Q: What does PET-OMat-S (machine-learned potential) give for Ag5Al3 intermetallic [#123] (remark: doubtful: it relaxed to a cell whose proportions differ from the given one's by over 8%)?
A: The energy of formation is -0.05 eV/atom.

Task: estimate the r²SCAN result for HfMo2C2N [#156].
Answer: energy of formation -0.53 eV/atom

Task: estimate the PET-OMAD-S (machine-learned potential) result for Nb5W2 [R-3m].
Answer: energy of formation -0.02 eV/atom

Q: What does PBEsol give for YZr3 intermetallic [#123]?
A: The energy of formation is 0.09 eV/atom.

Task: estimate the PET-MAD-S 1.6 (machine-learned potential) result for Ga2S2Te [#109].
Answer: energy of formation -0.73 eV/atom

Task: estimate the HSE06 result for Ni3In2Bi intermetallic [#187].
Answer: energy of formation -0.17 eV/atom

Q: What does PBEsol give for CdZn4Te4S [#82]?
A: The energy of formation is -0.45 eV/atom.

Task: estimate the vdW-DF-cx result for AgLiMgO2 [C2/m] (remark: doubtful: it includes the strain energy of another functional's geometry).
Answer: energy of formation -1.58 eV/atom

Q: What does optB88-vdW give for Al2TeSBr2 [#2]?
A: The energy of formation is -1.21 eV/atom.

Task: estimate the r²SCAN+D3(BJ)-ATM result for lutetium gallium nitride (LuGa4N5) [#87].
Answer: energy of formation -0.55 eV/atom

Task: estimate the HSE06 result for Y2Ru2Ga intermetallic [#71].
Answer: energy of formation -0.57 eV/atom

Q: What does PBEsol give for Sc2SnSe4 [Fd-3m]?
A: The energy of formation is -1.27 eV/atom.